Computed values

- free-standing (001) slab of tetragonal (P42/nmc) Hf0.5Zr0.5O2 with 6 cation layers, indexed using lattice parameters 3.6, 3.6 and 5.2 Å, alternating planes of hafnium and zirconium, uptake of 2 H2O per 26 Å² cell on each face: r2SCAN+rVV10 (remark: not checked against measurements; it may have no barrier to the lower form; only metastable) ΔE above the lowest-energy configuration found for the same film 55 meV per cation
- free-standing (110) slab of tetragonal (P42/nmc) HfO2 with 6 cation layers, hkl for a 3.6 × 3.6 × 5.2 Å cell, 1×2 in-plane cell, bare, symmetry enforced: r2SCAN+rVV10 (remark: not checked against measurements; keeps its phase only while its symmetry is held) ΔE above the lowest-energy configuration found for the same film 169 meV per cation
- a free-standing (110) film of 6 cation layers cut from tetragonal (P42/nmc) ZrO2, indexed on a 3.6 × 3.6 × 5.2 Å cell, at +1.5% biaxial strain, bare, held to its symmetry: r2SCAN+rVV10 (remark: not checked against measurements; keeps its phase only while its symmetry is held) ΔE above the lowest-energy configuration found for the same film 181 meV per cation